First-principles data

formula & theory & remark & W-F distance in the transition state (breaking bond) [Å] & F-Si distance in the transition state (forming bond) [Å] & magnitude of the transition state's imaginary frequency (rigid slab) [cm-1] & net Bader charge on the adsorbate in the transition state [e] & zero-point correction to the forward barrier [eV] \\
\hline
WF₆* + Si* -> WF₅* + SiF* step on the Si-terminated tetragonal WSi₂(112) slab & rev-vdW-DF2 & DFT didn't follow the whole path & 1.91 & 3.31 & 73 & -0.72 & 0.01 \\